First-principles data

Crystal  Symmetry  System  Theory  Remark  Result
ordered Sn$_{0.4}$Si$_{0.3}$Ge$_{0.3}$  Cm  -  GFN1-xTB (tight binding)  -  highest zone-center phonon frequency of the computed cell 382.3 cm^-1; ΔE$_{mix}$ vs. C2/m Sn$_2$Si$_3$ and C2/m Sn$_2$Ge$_3$ -64.61 meV atom⁻¹
BaMgAg  P4/nmm  -  PET-MAD-S 1.6 (machine-learned potential)  -  highest zone-center phonon frequency of the computed cell 208.9 cm^-1
Tl$_2$CuAgS$_2$  P$\bar{4}$m2  -  r2SCAN+rVV10  -  highest zone-center phonon frequency of the computed cell 268.7 cm^-1
Li$_2$SiSe$_2$S  Cc  -  HSE06  -  highest zone-center phonon frequency of the computed cell 555.4 cm^-1; ΔE$_{mix}$ vs. Cc Li$_2$SiSe$_3$ and Cc Li$_2$SiS$_3$ -2.715 meV atom⁻¹
YbAgSb  F$\bar{4}$3m  -  PET-OMat-S (machine-learned potential)  -  highest zone-center phonon frequency of the computed cell 148.7 cm^-1
Ca₆SeTeS₄  C2  -  HSE06  -  highest zone-center phonon frequency of the computed cell 269.3 cm^-1; ΔE$_{mix}$ vs. C2/m Ca$_6$SeTe$_5$ and C2/m Ca$_6$SeS$_5$ 32.37 meV atom⁻¹
RbIrS$_2$  R3m  -  PBEsol  -  highest zone-center phonon frequency of the computed cell 373.0 cm^-1
Ta3Pb  Cmmm  -  SevenNet-0 (machine-learned potential)  doubtful  highest zone-center phonon frequency of the computed cell 144.3 cm^-1
LiMgGaO3  Imm2  -  PBEsol  -  highest zone-center phonon frequency of the computed cell 583.6 cm^-1
iron orthotantalate (FeTaO$_4$)  I$\bar{4}$m2  (001) biaxial strain, ε = -1.2%  PET-OMat-S (machine-learned potential)  -  highest zone-center phonon frequency of the computed cell 918.7 cm^-1; E$_{strained}$ − E$_{unstrained}$ 3.171 meV atom⁻¹; average in-plane normal stress (+ tensile, − compressive) -3.389 GPa
Sr3NiO4  R-3c  -  HSE06  -  highest zone-center phonon frequency of the computed cell 637.1 cm^-1; highest spin magnetic moment among all atomic sites 1.510 μ_B
germanium(II) selenide (GeSe)  Pnma  using the SnSe cell parameters  r2SCAN+rVV10  -  highest zone-center phonon frequency of the computed cell 238.3 cm^-1
CSbO$_3$  R$\bar{3}$m  -  rVV10  -  highest zone-center phonon frequency of the computed cell 1415 cm^-1
RbK₃Ag₄Se₄  I4mm  -  r2SCAN  -  highest zone-center phonon frequency of the computed cell 149.9 cm^-1; ΔE$_{mix}$ vs. P4/nmm KAgSe and P4/nmm RbAgSe 2.295 meV atom⁻¹
MgVO$_2$  C2/m  ε_[100] = +1%, uniaxial  HSE06  -  highest zone-center phonon frequency of the computed cell 571.7 cm^-1; highest spin magnetic moment among all atomic sites 2.357 μ_B; E$_{strained}$ − E$_{unstrained}$ 0.764 meV atom⁻¹; tension-positive uniaxial stress 2.560 GPa
zinc-blende mercury(II) sulfide  -  -  r2SCAN  -  highest zone-center phonon frequency of the computed cell 269.4 cm^-1
Ca$_2$MgCdO$_4$  Cmmm  -  r2SCAN  -  highest zone-center phonon frequency of the computed cell 536.1 cm^-1; ΔE$_{mix}$ vs. Cmmm Mg$_3$CdO$_4$ and Cmmm Ca$_3$CdO$_4$ 47.15 meV atom⁻¹
BaZn2AlSi  Fmm2  -  PET-OMat-S (machine-learned potential)  -  highest zone-center phonon frequency of the computed cell 294.7 cm^-1
BaAgGe$_3$  Fmm2  -  PET-OMAD-S (machine-learned potential)  -  highest zone-center phonon frequency of the computed cell 194.2 cm^-1
L10 MnPd  P4/mmm  -2.25% uniaxial strain along [110], other dimensions held  PET-OMat-S (machine-learned potential)  -  highest zone-center phonon frequency of the computed cell 215.4 cm^-1; E$_{strained}$ − E$_{unstrained}$ 5.233 meV atom⁻¹; tension-positive uniaxial stress -4.897 GPa
Ni2ZrTiO6  R3  -  HSE06  -  highest zone-center phonon frequency of the computed cell 700.5 cm^-1; highest spin magnetic moment among all atomic sites 1.748 μ_B; ΔE$_{mix}$ vs. R$\bar{3}$ NiTiO$_3$ and R$\bar{3}$ NiZrO$_3$ 0.775 meV atom⁻¹
BaSrZnTeO$_6$  Cm  -  r2SCAN  -  highest zone-center phonon frequency of the computed cell 724.2 cm^-1
KTlInTaSe$_4$  I222  -  PET-OMAD-S (machine-learned potential)  -  highest zone-center phonon frequency of the computed cell 274.9 cm^-1
cubic barium metatitanate  -  -  HSE06  -  highest zone-center phonon frequency of the computed cell 771.2 cm^-1
YNi4Ge  Cmmm  -  MACE-MPA-0 (machine-learned potential)  -  highest zone-center phonon frequency of the computed cell 294.8 cm^-1
ordered NaCl$_{0.5}$Br$_{0.5}$  P$\bar{4}$m2  -  r2SCAN  -  highest zone-center phonon frequency of the computed cell 204.8 cm^-1
BaSrZnSeO$_6$  F$\bar{4}$3m  -  PBEsol+D3(BJ)  -  highest zone-center phonon frequency of the computed cell 682.1 cm^-1
CaPAs  P2$_1$/m  -  r2SCAN  -  highest zone-center phonon frequency of the computed cell 401.1 cm^-1
ReAl$_5$  Amm2  -  HSE06  -  highest zone-center phonon frequency of the computed cell 447.8 cm^-1
Na$_2$SnZrSe$_2$S$_2$  P2/m  -  BEEF-vdW  -  highest zone-center phonon frequency of the computed cell 257.3 cm^-1; ΔE$_{mix}$ vs. P2/m Na$_2$SnZrSe$_4$ and P2/m Na$_2$SnZrS$_4$ 12.92 meV atom⁻¹
MgZnHfTiN$_4$  P2/m  -  HSE06  -  highest zone-center phonon frequency of the computed cell 712.4 cm^-1
Cs$_2$KLaI$_6$  Fm$\bar{3}$m  -  PBEsol  -  highest zone-center phonon frequency of the computed cell 150.8 cm^-1